When trigonal ReWSe₃Te (P3m1) is calculated with DFT (LDA), the mean atomic volume is 20.3 Å³/atom.
We ran DFT (PBEsol) on cubic TiPdCuGa (F4̄3m) and found that its density of states N(E) averaged over approximately E_F ± 0.2 eV is 0.458 states/eV per atom, its average v_F is 3.347 10⁵ m/s, its Voigt–Reuss–Hill shear modulus is 30.29 GPa, its modulus of elasticity (Hill average) is 85.60 GPa, its elastic constant C11 is 168.6 GPa and its elastic constant C12 is 162.5 GPa.